Calculated properties

With PET-OMAD-S (machine-learned potential), we obtain for In₅N₃As₂ (I4/mmm, no. 139) an E_form of 0.4 eV/atom.

Calculations on AuGaSe₂ (Ibam, no. 72) with rev-vdW-DF2 yield an E_form of -0.2 eV/atom.

With SG4, we obtain for CdIrLi₂ (I4/mmm, no. 139) an E_form of 0.0 eV/atom.

Calculations on SnPt₄S₄Se₆ (P3m1, no. 156) with r2SCAN+D3(BJ) yield an E_form of -0.5 eV/atom.

Calculations on NbWMo₂ (Fm3̄m, no. 225) with PBEsol yield an E_form of -0.1 eV/atom.

Calculations on Na₃SeO₄F (I4/mcm, no. 140) with SevenNet-l3i5 (machine-learned potential) yield an E_form of -1.6 eV/atom.

With HSE06, we obtain for Zr₃Ti₃Ta₂N₂ (Fmmm, no. 69) an E_form of -0.7 eV/atom.

Calculations on Ti3VN2 (Imma) with r2SCAN yield an E_form of -1.4 eV/atom.

With rev-vdW-DF2, we obtain for CaSnCl4 (C2/m) an E_form of -1.9 eV/atom.

Calculations on Ba₂CoAgN (P4/mmm, no. 123) with PBEsol yield an E_form of -0.4 eV/atom.

Calculations on C₁₄H₁₄Cl₂N₂OZn (P1̄, no. 2) with r2SCAN+D3(BJ) yield an E_form of -0.2 eV/atom.

With PBEsol, we obtain for Ag₅Te₂Se (C2/c, no. 15) an E_form of 0.0 eV/atom.

With PET-OMat-S (machine-learned potential), we obtain for Zn₈SeS₃Te₄ (C2, no. 5) an E_form of -0.6 eV/atom.

Calculations on SnPbSi₆C₄Ge₄ (Amm2, no. 38) with LDA (remark: doubtful: it includes the strain energy of another functional's geometry) yield an E_form of 0.4 eV/atom.

Calculations on BaPb₅ (P6/mmm, no. 191) with rev-vdW-DF2 yield an E_form of -0.3 eV/atom.

With PET-OMat-S (machine-learned potential), we obtain for HfTiTa₂Si₈ (P2, no. 3) an E_form of -0.5 eV/atom.

With PBEsol, we obtain for TaRh₃ (I4/mmm, no. 139) an E_form of -0.6 eV/atom.

Calculations on Ta₃CrAl₂C₂ (P3m1, no. 156) with vdW-DF2 (remark: doubtful: it includes the strain energy of another functional's geometry) yield an E_form of -0.3 eV/atom.

Calculations on Y₂Zr₂BiSb (Cmmm, no. 65) with r2SCAN yield an E_form of -0.8 eV/atom.

With PBEsol+D3, we obtain for CN₂OSe₂ (P2₁2₁2₁, no. 19) (remark: doubtful: it includes the strain energy of another functional's geometry) an E_form of 0.6 eV/atom.

With RPA@r2SCAN, we obtain for TaRuCoPt (Pmmm, no. 47) an E_form of -0.4 eV/atom.

Calculations on Hf8Cr (I4/mmm) with HSE06 yield an E_form of 0.3 eV/atom.

With SCAN, we obtain for PtNiAl2 (Fm-3m) (remark: doubtful: it includes the strain energy of another functional's geometry) an E_form of -1.0 eV/atom.

Calculations on C₂₆H₁₂F₆P₂S₄ (P1̄, no. 2) with rev-vdW-DF2 (remark: doubtful: it includes the strain energy of another functional's geometry) yield an E_form of -0.2 eV/atom.